Simulation summary

Ca2Pd3Sb2 [C2/m], neutral Sb-on-Ca antisite, 28-atom cell by GGA-PBEsol => DOS near E_F (about ±0.4 eV) 0.409 states/eV per atom
Nb₃GaC₂ [P6₃/mmc, #194], Ga-site Pb (PbGa), 1 of 8 replaced by GGA-PBEsol => DOS near E_F (about ±0.4 eV) 0.331 states/eV per atom
Ba4Pt8As3P [C222] by GGA-PBEsol => DOS near E_F (about ±0.4 eV) 0.409 states/eV per atom, alloy formation enthalpy from the I41/amd parent compounds BaPt₂P and BaPt₂As -4.428 meV per atom
Hf₉TiIn₂ [P4/mmm, #123], Hf-site Ta (TaHf) (site 2 of 4), 1 of 18 replaced by MS-PBEl => DOS near E_F (about ±0.4 eV) 1.042 states/eV per atom